DFT results

Compound, Case, Functional, Remark, Result
"ZnO with 8.33% cation-site Ca doping in the layered-hexagonal (h-BN-type) phase, layers held planar", "clamped to the wurtzite phase's (0001) plane at +1% biaxial strain, one quasi-random Zn44Ca4O48 cell", r2SCAN+rVV10, -, effective coordination number (ECN) of Zn 3.3; average length of bonds to Zn 1.910 Å; effective coordination number (ECN) of Ca 4.6; average length of bonds to Ca 2.177 Å; effective coordination number (ECN) of O 3.3; average length of bonds to O 1.920 Å
zinc blende Zn0.67Mg0.33O with Ti on 4.17% of the cation sites and compensating vacancies on 4.17% of the cation sites, "stress-free, one quasi-random Zn28Mg16Ti2O48 cell", r2SCAN+rVV10, -, effective coordination number (ECN) of Zn 3.9; average length of bonds to Zn 1.962 Å; effective coordination number (ECN) of Mg 3.9; average length of bonds to Mg 1.956 Å; effective coordination number (ECN) of Ti 3.9; average length of bonds to Ti 1.829 Å
"h-BN-like ZnO with 2.08% Ce and 2.08% compensating vacancies on the cation sublattice, constrained to be planar", "stress-free, one quasi-random Zn46CeO48 cell", r2SCAN+rVV10, -, effective coordination number (ECN) of Zn 4.4; average length of bonds to Zn 2.020 Å; effective coordination number (ECN) of Ce 3.9; average length of bonds to Ce 2.166 Å; effective coordination number (ECN) of O 4.3; average length of bonds to O 2.023 Å
anatase TiO2 co-doped with 1 Zn and 1 W on Ti sites per 16 formula units, "lowest arrangement found, stress-free, space group Pmm2", r2SCAN+rVV10, not checked against measurements, ECN of Zn 5.7; Δr_max(Zn) from the ideal site 0.00 Å; mean W–X distance (X = bonded atom) 1.905 Å; shortest W bond length 1.857 Å; ECN of W 5.9; Δr_max(W) from the ideal site 0.04 Å
"h-BN-like Zn0.67Mg0.33O with 2.08% Zr and 2.08% compensating vacancies on the cation sublattice, constrained to be planar", "stress-free, one quasi-random Zn30Mg16ZrO48 cell", r2SCAN+rVV10, -, effective coordination number (ECN) of Zn 4.5; average length of bonds to Zn 2.029 Å; effective coordination number (ECN) of Mg 4.6; average length of bonds to Mg 2.020 Å; effective coordination number (ECN) of Zr 4.9; average length of bonds to Zr 2.021 Å
polar orthorhombic (Pca21) Hf0.5Zr0.5O2 with Zn on 3.12% of the cation sites and compensating vacancies on 1.56% of the O sites, "(111) film at +2% biaxial strain, one quasi-random Zr16Hf15ZnO63 cell", r2SCAN+rVV10, -, effective coordination number (ECN) of Zn 5.0; average length of bonds to Zn 2.100 Å; effective coordination number (ECN) of Hf 6.6; average length of bonds to Hf 2.137 Å; effective coordination number (ECN) of Zr 6.5; average length of bonds to Zr 2.151 Å